First-principles data

AlN(10-10), with one F on each top Al and one H on each top N, after adsorbing 4.3 HF per nm², 0.93 nm² cell by r2SCAN+rVV10 (remark: a rebuilt layer, which a real surface needn't reach; from a provisional projection) -> F-Al ICOHP (avg.), added F attached to 1 Al -7.09 eV, average covalent bond order ICOBI between F and Al for newly added F bonded to 1 Al 0.58
α-Al2O3(0001) bearing 15.3 bridging OH groups per nm², after uptake of 4.4 HF per nm², 1.37 nm² cell by r2SCAN+rVV10 (remark: a rebuilt layer, which a real surface needn't reach; from a provisional projection) -> F-Al ICOHP (avg.), added F attached to 2 Al -4.91 eV, average covalent bond order ICOBI between F and Al for newly added F bonded to 2 Al 0.34
aluminum (110) surface, bare before adsorption, with 8.9 × 10¹⁴ F atoms/cm² adsorbed, 0.90 nm² cell by r2SCAN+rVV10 (remark: a rebuilt layer, which a real surface needn't reach; from a provisional projection) -> ⟨ICOHP⟩ of F–Al bonds for an added F atom bound to 2 Al with at least one of them over 0.6 Å higher than itself -4.83 eV, average F-Al bond order (ICOBI) for added F bonded to 2 Al (at least one of them more than 0.6 Å above the F) 0.37